First-principles data

At the DFT-HSE06 level, Sr4Mg5La (1 0 1) in No. 123 (12.0 Å slab) (remark: doubtful: it includes the strain energy of another functional's geometry) shows a specific surface energy of 0.6 J/m².
At the EAM (force field) level, Ti11PbAu4 in No. 141 (long dopant–dopant distance) shows a pair association energy (negative favors association) of 0.099 eV.